Within ωB97M-V/SMD//B3LYP-D4 with no outer waters, the aqueous conversion of [Cu(C6H4N3)(H2O)4]⁺ (square pyramidal, doublet, ligand bound by 1 ring N) to [Cu(C6H4N3)(H2O)5]⁺ (octahedral, doublet, ligand bound by 1 ring N) (balanced by liquid water; ligand, in any protonation state: benzotriazole) (remark: not checked against measurements) is found to have a standard Gibbs energy change at 25 °C of 0.8 kJ/mol.

the aqueous conversion of [Sn(C2H6O7P2)(H2O)3] (roughly square pyramidal, singlet, ligand bound by 2 phosphoryl O, protonated at alcohol O and phosphoryl O ×2) to [Sn(C2H6O7P2)(H2O)2] (seesaw, singlet, ligand bound by 2 phosphoryl O, protonated at alcohol O and phosphoryl O ×2) (balanced by liquid water; ligand, in any protonation state: 1-hydroxyethane-1,1-diphosphonate) was studied in LC-ωPBE-D3(BJ)/SMD//B3LYP-D4 with no outer waters (remark: not checked against measurements), where its standard Gibbs energy change at 25 °C equals -10.9 kJ/mol.

the aqueous conversion of [Ti(C3H4O3)(OH)2(H2O)2] (distorted octahedral, singlet, ligand bound by 1 alcohol O and 1 carboxyl O) to [Ti(C3H5O3)(OH)3] (trigonal bipyramidal, singlet, ligand bound by 1 alcohol OH and 1 carboxyl O, protonated at coordinated alcohol O) (balanced by liquid water; ligand, in any protonation state: L-lactate) was studied in LC-ωPBE-D3(BJ)/SMD//B3LYP-D4 with no outer waters (remark: not checked against measurements), where its standard Gibbs energy change at 25 °C equals 4.2 kJ/mol.

the aqueous conversion of [Ru(C6H6NO6)(H2O)2] (octahedral, doublet, ligand bound by 1 amine N and 3 carboxyl O) to [Ru(C6H7NO6)(OH)(H2O)2] (octahedral, doublet, ligand bound by 1 amine N and 2 carboxyl O, protonated at carboxyl O) (balanced by liquid water; ligand, in any protonation state: nitrilotriacetate) was studied in ωB97M-V/SMD//B3LYP-D4 with no outer waters (remark: not checked against measurements), where its standard Gibbs energy change at 25 °C equals 27.2 kJ/mol.

Within r2SCAN-D4/SMD//B3LYP-D4 with no outer waters, the aqueous conversion of [Cr(HO2)3(H2O)3] (octahedral, quartet, ligand bound by 3 O, protonated at O ×3) to [Cr(HO2)3(H2O)2] (octahedral, quartet, ligand bound by 3 O and 1 OH, protonated at O ×2 and coordinated O) (balanced by liquid water; ligand, in any protonation state: peroxide) (remark: not checked against measurements) is found to have a standard Gibbs energy change at 25 °C of 17.9 kJ/mol.

the aqueous conversion of [WO2(C2H5O2)(OH)(H2O)] (distorted octahedral, singlet, ligand bound by 1 alcohol O and 1 alcohol OH, protonated at coordinated alcohol O) to [WO(C2H4O2)(OH)2(H2O)] (octahedral, singlet, ligand bound by 2 alcohol O) (balanced by liquid water; ligand, in any protonation state: ethylene glycol) was studied in r2SCAN-D4/SMD//B3LYP-D4 with no outer waters (remark: not checked against measurements), where its standard Gibbs energy change at 25 °C equals -1.8 kJ/mol.

the aqueous conversion of [Al(C3H6NO3)(H2O)4]²⁺ (octahedral, singlet, ligand bound by 1 amine N and 1 carboxyl O, protonated at alcohol O) to [Al(C3H7NO3)(OH)(H2O)4]²⁺ (octahedral, singlet, ligand bound by 1 carboxyl O, protonated at alcohol O and amine N) (balanced by liquid water; ligand, in any protonation state: L-serinate) was studied in LC-ωPBE-D3(BJ)/SMD//B3LYP-D4 with no outer waters (remark: not checked against measurements), where its standard Gibbs energy change at 25 °C equals 13.8 kJ/mol.

Within LC-ωPBE-D3(BJ)/SMD//B3LYP-D4 with no outer waters, the aqueous conversion of [Zr(NH2O)(OH)3(H2O)2] (distorted pentagonal bipyramidal, singlet, ligand bound by 1 O on N and 1 amine N) to [Zr(NH2OH)(OH)4] (trigonal bipyramidal, singlet, ligand bound by 1 O on N, protonated at amine N) (balanced by liquid water; ligand, in any protonation state: hydroxylamine) (remark: not checked against measurements) is found to have a standard Gibbs energy change at 25 °C of -3.0 kJ/mol.

Within ωB97M-V/SMD//B3LYP-D4 with 12 explicit outer waters and a learned potential's vibrations, the aqueous conversion of [Ge(HO2)2(OH)2(H2O)] (trigonal bipyramidal, singlet, ligand bound by 2 O, protonated at O ×2) to [Ge(HO2)2(OH)2] (tetrahedral, singlet, ligand bound by 2 O, protonated at O ×2) (balanced by liquid water; ligand, in any protonation state: peroxide) (remark: not checked against measurements; unsure by about 10 kJ/mol) is found to have a standard Gibbs energy change at 25 °C of 11.0 kJ/mol.

Within LC-ωPBE-D3(BJ)/SMD//B3LYP-D4 with no outer waters, the aqueous conversion of [AsO2(C2H3O2)(OH)]⁻ (distorted tetrahedral, singlet, ligand bound by 1 carboxyl O) to [As(C2H3O2)(OH)5]⁻ (octahedral, singlet, ligand bound by 1 carboxyl O) (balanced by liquid water; ligand, in any protonation state: acetate) (remark: not checked against measurements) is found to have a standard Gibbs energy change at 25 °C of 24.9 kJ/mol.

the aqueous conversion of [HfCl(OH)(H2O)6]²⁺ (dodecahedral, singlet) to [HfCl(OH)(H2O)4]²⁺ (octahedral, singlet) (balanced by liquid water) was studied in LC-ωPBE-D3(BJ)/SMD//B3LYP-D4 with no outer waters (remark: not checked against measurements), where its standard Gibbs energy change at 25 °C equals -3.8 kJ/mol.

the aqueous conversion of [Al(C2H5NO2)(OH)(H2O)4]²⁺ (octahedral, singlet, ligand bound by 1 carboxyl O, protonated at amine N) to [Al(C2H4NO2)(H2O)4]²⁺ (octahedral, singlet, ligand bound by 1 amine N and 1 carboxyl O) (balanced by liquid water; ligand, in any protonation state: glycinate) was studied in r2SCAN-D4/SMD//B3LYP-D4 with no outer waters (remark: not checked against measurements), where its standard Gibbs energy change at 25 °C equals 6.5 kJ/mol.

Within r2SCAN-D4/SMD//B3LYP-D4 with no outer waters, the aqueous conversion of [Cu(C3H4N2)(H2O)2]⁺ (distorted T-shaped, singlet, ligand bound by 1 ring N, protonated at ring N) to [Cu(C3H4N2)(H2O)]⁺ (linear, singlet, ligand bound by 1 ring N, protonated at ring N) (balanced by liquid water; ligand, in any protonation state: imidazole) (remark: not checked against measurements) is found to have a standard Gibbs energy change at 25 °C of -0.1 kJ/mol.

Within PBE0-D3(BJ)/SMD//B3LYP-D4 with no outer waters, the aqueous conversion of [BiF2(H2O)5]⁺ (distorted pentagonal bipyramidal, singlet) to [BiF2(H2O)4]⁺ (octahedral, singlet) (balanced by liquid water) (remark: not checked against measurements) is found to have a standard Gibbs energy change at 25 °C of -0.8 kJ/mol.

Within ωB97M-V/SMD//B3LYP-D4 with no outer waters, the aqueous conversion of [ZrCl3(H2O)4]⁺ (pentagonal bipyramidal, singlet) to [ZrCl3(H2O)5]⁺ (dodecahedral, singlet) (balanced by liquid water) (remark: not checked against measurements) is found to have a standard Gibbs energy change at 25 °C of 7.3 kJ/mol.

the aqueous conversion of [Sn(C6H5O7)(H2O)]⁻ (distorted seesaw, singlet, ligand bound by 1 alcohol O and 2 carboxyl O, protonated at carboxyl O) to [Sn(C6H5O7)]⁻ (trigonal pyramidal, singlet, ligand bound by 1 alcohol O and 2 carboxyl O, protonated at carboxyl O) (balanced by liquid water; ligand, in any protonation state: citrate) was studied in r2SCAN-D4/SMD//B3LYP-D4 with no outer waters (remark: not checked against measurements), where its standard Gibbs energy change at 25 °C equals -7.8 kJ/mol.